r2SCAN+U gives VCa₅O₆ (C2/m, No. 12) a largest atomic magnetic moment of 2.30 μB, a net magnetization of 0.00 T and a magnetic energy difference ΔE = E_other − EFM (lowest-energy other order) of -6 meV per magnetic atom.